DFT results

CH2NCH2 adsorbed on Hf/N-terminated HfN(100) / rev-vdW-DF2 (remark: the program warned about an electronic state) / minimum adsorbate–surface C–Hf distance: 2.44 Å / minimum adsorbate–surface N–Hf distance: 2.35 Å / longest C-H bond length in the adsorbate: 1.10 Å / longest C-N bond length in the adsorbate: 1.43 Å
CF/fluorinated m-HfO₂(-111) (18.3 F nm⁻²), coverage 0.76 per nm², intact / r2SCAN+rVV10 (remark: the surface is metastable, as it has a lower form; at best metastable, as a reacted form is lower in r2SCAN+rVV10; a bond of the surface opens) / shortest C-Hf bond length between adsorbate and surface: 2.19 Å / shortest C-F bond length between adsorbate and surface: 1.40 Å / largest change in d(C–F) from the free to the adsorbed molecule: 0.019 Å
ring species CH₂CH₂CHCHCH adsorbed on HfSi(210) with Si as the outermost layer (b axis shortest, a axis longest) / rev-vdW-DF2 / minimum adsorbate–surface C–Hf distance: 2.39 Å / minimum adsorbate–surface H–Hf distance: 2.31 Å / minimum adsorbate–surface C–Si distance: 1.95 Å / longest C-C bond length in the adsorbate: 1.55 Å